DFT results

We ran r2SCAN+rVV10 on an individual Pb atom on the (111) surface of Pt (remark: this method missed its lab check on metal adatoms; the program warned about an electronic state) and found that its ΔE_ads from the free atom (negative = exothermic) is -5.069 eV.
When a single W adatom on Ag(100) is calculated with PBEsol (remark: the same calculation in r2SCAN+rVV10 missed its lab check on metal adatoms), the ΔE_ads from the free atom (negative = exothermic) is -3.160 eV.